DFT results

## amorphous InZnO_x (In/Zn = 1/5), In atom (bonded to 5 O; to 6 O without the defect; 2.29 Å from the defect) at an O vacancy (charge 0; the missing O was bonded to 2 In and 2 Zn; nearest metals Zn at 1.7 Å, In at 1.9 Å, In at 2.3 Å, Zn at 2.3 Å and Zn at 2.9 Å)
LAK on r2SCAN geometries results
remark: such values missed their lab check, which had only other elements; a learned potential made the glass; it may ionize in a larger cell
C_Q(¹¹⁵In): 143 MHz

## hydroxylated monoclinic HfO2(-111), with 2.3 terminal OH and 2.3 bridging OH per nm², Ta atom (in C6H19N3OTa; bonded to O and 3 N, and to 2 O of the surface) of the adsorbed product of the step O-Ta(NMe2)4* + H2O → O-Ta(NMe2)3(OH)* + HNMe2 (earlier: Ta(NMe2)5 binds at O-H and loses NMe2 as HNMe2), coverage 0.76 per nm²
HSE06 ΔSCF on r2SCAN+rVV10 geometries results
remark: not checked against measurements; the product may have lower forms; less sure for a transition metal in a compound
Ta 4f7/2 CLS relative to Ta with 5 N neighbors in gaseous Ta(N(CH3)2)5: 1.30 eV